- Y2CuO4 (I4/mmm): r²SCAN+U shear modulus G 69 GPa, elastic modulus 182 GPa
- ZrTi3CrMn3Fe4 (R3m), u: 5.6, double counting: fixed, bands: pbesol, kelvin: 600: PBEsol+DMFT at 600 K with U = 5.6 eV and a fixed double counting proportion of states on the magnetic ions at the poorer edge of the DMFT band gap, defined as 0 if the gap is absent or set by a broad band 0.00 %
- KAsN2 (I-42d): DFT (r2SCAN) calculated energy band gap 3.2 eV
- Mg7NiMn6O14 (R-3): r²SCAN+U volume 10 Å³/atom
- Ga2HfO5 (P2/m): DFT (r2SCAN) crystal density 6.91 g/cm3, signed distance to the hull of all other phases (positive above) 45 meV atom⁻¹, cohesive energy 5.97 eV/atom
- BiSnTe3 (R-3): r²SCAN+rVV10 volume 36 Å³/atom
- S (C2): rev-vdW-DF2 formation energy 0.0 eV/atom [observed: S (β (monoclinic), P21/c): formation enthalpy = 0.3 kJ/mol, or 0.0031 eV/atom]
- Fe3Rh (Fm-3m), (210) facet: DFT (r2SCAN) surface energy σ 2.5 J m-2
- LaV2Sb3O14 (R-3m), no spin: r²SCAN+U crystal density 5.28 g/cm3
- K5SiN3 (P-62m): DFT (r2SCAN) net spin moment 0.0 Bohr magnetons per atom
- CaTiP2O6 (P-1): r²SCAN+U maximum local magnetic moment 0.66 μB, Js 0.00 T, energetic preference for ferromagnetism over the lowest-lying alternative ordering -3 meV per magnetic atom
- ZrTa5C2 (P21/m): DFT (r2SCAN) net spin moment 0.0 Bohr magnetons per atom